Crystal & Symmetry & System & Method & Remark & Result \\
\hline
tantalum molybdenum sulfide (TaMoS4) & Pc & ultrathin sheet, 2-layer-thick film & r2SCAN+D3(BJ) & - & N(E) within ~0.2 eV of EF 0.451 states/eV per atom \\
beta-strontium carbodiimide & - & substitutional Ge on the N site, 1 in every 16 substituted & HSE06 hybrid DFT & doubtful: it includes the strain energy of another functional's geometry & ΔE_sub 5.17 eV \\
yttrium copper arsenide (YCuAs2) & I4/mmm & - & HISS & - & N(E) within ~0.2 eV of EF 0.140 states/eV per atom \\
Ba2Pt2Al3 intermetallic & C2/m & - & v2-sregTM & - & calculated band gap 0.00 eV \\
Se2 Te4 W3 & P3m1 & substitutional Sb on the Se site (site 2 of 2), 1 in every 8 substituted & r2SCAN+rVV10 & - & unit-cell edge length a 3.464 Å; lattice parameter c 21.47 Å; average nearest-neighbor distance at the 3-coordinate dopant site 2.754 Å; change in average atomic volume 0.670 % \\
Cd2 S6 Se1 Zn5 & R3m & neutral vacancy on the S sublattice (site 1 of 6), vs. pure elements, 42 atoms/cell & GGA-PBEsol & - & formation energy E_f 3.78 eV \\
As3 Cd2 P1 Si2 & C2 & - & HSE06 hybrid DFT & - & cell volume per atom 23.2 Å3/atom \\
cesium cadmium zinc arsenide (CsCdZn3As3) & Pmm2 & substitutional Hg on the Zn site (site 2 of 3), 1 in every 12 substituted & DFT-LDA & doubtful: it includes the strain energy of another functional's geometry & ΔE_sub 0.65 eV \\
magnesium niobium oxide (Mg3Nb6O11) & P-3m1 & substitutional Br on the O site (next to 1 Mg and 3 Nb), 1 in every 22 substituted & optB86b-vdW & doubtful & total magnetic moment per cell 0.077 μ_B; maximum spin magnetic moment on a single atom 0.014 μ_B \\
Ni3PdSi4 & I4mm & - & r2SCAN meta-GGA & - & N(E) within ~0.4 eV of EF 0.279 states/eV per atom \\
Q-phase sodium metaniobate & - & neutral vacancy on the O sublattice (site 2 of 4), 40-site supercell & HSE06 hybrid DFT & doubtful & total magnetic moment per cell 0.000 μ_B \\
Sc2C & P-3m1 & (11-20) surface, 8.2 Å film & HSE06 hybrid DFT & - & workfunction 2.96 eV \\
Cr2FeAl intermetallic & F-43m & (110) facet, 4.0-Å-thick slab & WC & doubtful & N(E) within ~0.2 eV of EF 0.871 states/eV per atom; near-EF spin polarization -25.49 %; maximum spin magnetic moment on a single atom 2.404 μ_B \\
MoRh3Zn2 & P4/mmm & - & PET-OMAD-S (machine-learned potential) & - & formation enthalpy -0.33 eV per atom \\
Ca2PdCuAl4 intermetallic & Amm2 & (010) facet, 4.2-Å-thick slab & HSE06 hybrid DFT & - & workfunction 3.09 eV \\
Al1 Cu2 Ga1 Se2 Te2 & C2 & - & HSE06 hybrid DFT & - & Debye temperature (elastic) 255.1 K \\